Compound  Space group  Case  Functional  Remark  Result
amorphous In-Ga mixed oxide with a molar In-to-Ga ratio of 1:5  -  O atom (neighbours Ga at 1.77 Å (which has 4 O), Ga at 1.82 Å (3 O); 2.96 Å from the defect) at an O vacancy (charge 0; the missing O was bonded to 3 Ga; nearest metals Ga at 1.5 Å, Ga at 1.5 Å, Ga at 3.4 Å, Ga at 3.7 Å and Ga at 3.7 Å)  r²SCAN ΔSCF  not checked against measurements; a learned potential made the glass; includes a lasting rearrangement of the glass  O 1s core-level shift (CLS) from the mean O binding energy in the pristine film -1.40 eV
bulk solid CuCl  F-43m  etch reaction CuCl(s) + H2O(g) → Cu(OH)(g) + HCl(g)  rev-vdW-DF2//r²SCAN+rVV10  only r2SCAN+rVV10 has a lab check's verdict  overall reaction energy per atom removed 3.36 eV